Calculated properties

HSE06 predicts that InAl4BiSb4 (Cm, monoclinic) has a mean atomic volume of 30.9 Å³/atom. r2SCAN gives MgCrTeO6 (P312, trigonal) a mean atomic volume of 10.8 Å³/atom.